DFT results

Task: estimate the GGA-PBE result for rhombohedral Mg₂Zn₃O₅ [R3m, #160] (2 GPa).
Answer: directionally averaged hole effective mass (harmonic mean) 0.826 m0